DFT results

DD-PBE0 on HSE06 geometries gives Al on Si's site next to F on O's site in alpha-quartz SiO2 [P3221] (charge -1, spin 1/2, about C1 symmetry, nucleus: F with 1 Al at 1.76 Å, part of the defect, 2.08 Å from the atom with the most spin) (remark: this charge is never the stable one) an isotropic ¹⁹F hyperfine coupling a of 1010 MHz, an axial ¹⁹F hyperfine coupling b (A∥ = a + 2b) of 213 MHz and a net spin on the atom (in its Voronoi cell) of 0.137 electrons.
DD-PBE0 on HSE06 geometries predicts that the C<sub>i</sub>-F<sub>i</sub> complex in 4H-carborundum (4H polytype, charge -2, spin 1/2, about Cs symmetry, nucleus: F with 4 Si at 1.91 to 2.05 Å, part of the defect, 2.39 Å from the atom with the most spin) has an isotropic ¹⁹F hyperfine coupling a of -6.97 MHz, an axial ¹⁹F hyperfine coupling b (A∥ = a + 2b) of 3.58 MHz and a net spin on the atom (in its Voronoi cell) of 0.003 electrons.